crystal	space group	case	functional	calculated band gap [eV]	experiment
monoclinic In5AlAs6	Cm	uniaxial strain ε = -3% along [100]	r2SCAN+D4	0.38	-
monoclinic InGaO3	Cm	-	HSE06@PBE	2.74	InGaO3 (β-Ga2O3 type, C2/m): band gap = 3.3 eV (approximate)
orthorhombic NbVO4	Cmmm	-	r2SCAN meta-GGA	0.00	-
wurtzite magnesium telluride	-	(0001)-plane biaxial strain: -3.6%, cell clamped out of plane	GW (G₀W₀@PBEsol)	3.94	unstrained MgTe (β, wurtzite, P63mc): band gap = 3.49 eV (direct)
tetragonal Hf3ZrO8	P-42m	-	GW (G₀W₀@PBE)	6.06	-
orthorhombic Nb3WSi8	Immm	-	DFT-LDA	0.00	-
monoclinic GeSSe	Pc	-	TPSS	1.91	-
tetragonal AgCuGa2Se4	I-4	biaxially strained by +2% in the (001) plane	DFT (PBEsol)	0.00	-
cubic KCuIn	F-43m	in the KPtIn lattice	DFT (PBE)	0.00	-
hexagonal Hf3Si3N8	P-6	-	PBE0	4.18	-
cubic hafnium silicate	F-43m	-	HSE06@PBE	6.38	HfSiO4 (amorphous): band gap = 6.0 eV
rhombohedral HfGeSi4N8	R3m	biaxially strained by -1% in the (10-10) plane	PBE0@PBE	3.56	-
Al4P2AsSb	Cm	-1.5% uniaxial strain along [010]	PBE0@PBE	1.90	-
rhombohedral CaZnC2O6	R-3	-	mBJ	6.61	-
rhombohedral MgSnCSe	R3m	uniaxial strain ε = -1.6% along [11-20]	DFT (PBEsol)	0.00	-
orthorhombic TiSnO4	Cmmm	-	HSE06 hybrid DFT	3.51	-